First-principles data

We ran PBEsol on orthorhombic cesium silver arsenide (Cs$_2$AgAs) [No. 63] and found that its atomic volume is 35.2 Å3/atom.
We ran LDA (VWN) on H<sub>4</sub>La<sub>2</sub>Te [R-3m, rhombohedral] and found that its computed maximum gap around the Fermi energy is 1.711 eV and its computed HOMO-LUMO energy gap ΔE<sub>HL</sub> is 1.711 eV.
When a Co<sub>3</sub>NiRu<sub>2</sub>(11-20) slab [P3m1, trigonal] (film thickness 6.5 Å) is calculated with r²SCAN, the work function is 4.42 eV.
When AgAlSe<sub>4</sub>Zn<sub>2</sub> [Pm, monoclinic] is calculated with HSE06, the a-axis length is 6.769 Å, the cell parameter along the b axis is 4.007 Å, the unit-cell parameter c is 7.139 Å, the crystal density is 4.987 g/cm^3, the average nearest-neighbor distance ⟨d<sub>NN</sub>⟩ is 2.425 Å and the mean separation ⟨d⟩ between silver and its 4 closest neighbors is 2.608 Å.
We ran PBEsol+DMFT on MnTaTe<sub>2</sub> [P2<sub>1</sub>/c, monoclinic] and found that its maximum PM-phase persistent d-shell moment is 1.186 Bohr magnetons, its largest equal-time local magnetic moment of any d shell is 2.317 Bohr magnetons and its QP mass enhancement is 2.068.
We ran PBEsol+D3 on AlGaH<sub>2</sub>Na<sub>2</sub>P<sub>2</sub> [Cm, monoclinic] (remark: doubtful: it includes the strain energy of another functional's geometry) and found that its enthalpy of formation is -0.47 eV/atom.
We ran HSE06 on the (110) surface of Fe4Pt [I4/m] (9.2 Å film) and found that its net magnetic moment μ is 2.60 μ_B/atom.
We ran PET-OMat-S (machine-learned potential) on Ge<sub>2</sub>Rh<sub>2</sub>U [P4/nmm, tetragonal] (remark: not the ground state) and found that its atomic volume is 17.8 Å3/atom.
When CaSiSr [P4/nmm, tetragonal] is calculated with PBEsol, the incompressibility is 35 GPa.
When Ag<sub>4</sub>Cd<sub>2</sub>GeS<sub>8</sub>Sn [Pm, monoclinic] is calculated with PET-OMAD-S (machine-learned potential), the atomic volume is 23.0 Å3/atom.
We ran r²SCAN on a vanadium substitutional on Sn in ilmenite CdO<sub>3</sub>Sn [R-3, rhombohedral] (substitution level 1/8) and found that its net magnetic moment of the simulation cell (spin only) is 0.998 Bohr magnetons and its max. atomic spin moment m<sub>s</sub> is 0.842 Bohr magnetons.
We ran HSE06 on a neutral As-on-P antisite (site 2 of 2) in Ga4NP2As [Pm] (32-atom cell) and found that its computed HOMO-LUMO energy gap ΔE<sub>HL</sub> is 0.067 eV.